one Ti adatom at the triangular-microfaceted B step of the Al(111) surface was studied in transition-state theory on RPBE with r2SCAN+rVV10's prefactor (remark: the same calculation in r2SCAN+rVV10 missed its lab check on barriers; the adatom is metastable, as it's lower once it enters or rearranges the surface; functionals disagree on its spin), where its step-down hop rate per path at 25 °C equals 270 s⁻¹, its step-down hop rate per path at 100 °C equals 28000 s⁻¹, its step-down hop rate per path at 250 °C equals 5.5e+06 s⁻¹ and its step-down hop rate per path at 400 °C equals 1e+08 s⁻¹.